According to r2SCAN meta-GGA, La2Zn7Ag (Amm2) (remark: doubtful: the cell and its end members may not have kept one structure) has an energy of mixing from LaZn4 and LaAg4 in the Cmcm structure of 14.18 meV/atom.